Calculated properties

1. W$_2$SO$_5$ in P4mm, (110) in-plane biaxial strain of +1.5%: r2SCAN (remark: doubtful: two programs disagree under PBEsol) frequency of the lowest Γ-point optical mode (negative values denote imaginary frequencies) -118.0 cm^-1
2. trigonal Se in P3121, -3% biaxial strain in the (10-10) plane: r2SCAN+D3(BJ) c 4.872 angstrom, D$_{calc}$ 4.887 g cm⁻³, average distance from each atom to its closest neighbor 2.371 angstrom, distance from selenium to the closest atom in its first coordination shell 2.370 angstrom, largest Se–ligand distance in the first coordination shell 2.375 angstrom, relative change in the (10$\bar{1}$0) interplanar spacing 5.593 %; vs experiment: unstrained Se (grey, hexagonal (A8), P3121): a = 4.364, c = 4.959 Å (293 K); unstrained Se (metallic, P3121): density = 4.79 g/cm³ (298 K)
3. AlZr in P4/nmm: r2SCAN D$_{calc}$ 5.045 g cm⁻³, average distance from each atom to its closest neighbor 2.834 angstrom, a 3.164 angstrom, c 7.773 angstrom, avg. NN distance at the Al site (12 neighbors) 2.944 angstrom; vs experiment: AlZr (Cmcm): density = 5.02 g/cm³ (X-ray density, Guinier X-ray diffraction)
4. TiNbC2 in Pmm2: HSE06 volume 11 Å3/atom